Calculated properties

With DFT (PBE), we obtain for Mo3Mn2FeB in #227 a formation energy of -0.05 eV/atom. With DFT (PBEsol), we obtain for Cs4LiFeBr8 in #123 ((001)-plane biaxial strain: +4.5%) a magnetic moment of 0.21 μB/atom. Calculations on SnSi2O6 in #5 with DFT (PBEsol) yield a volume of 14.1 Å³/atom. With MACE-MPA-0 (machine-learned potential), we obtain for PtAgCu4 in #6 ((001)-plane biaxial strain: +0.5%) a volume of 13.7 Å³/atom.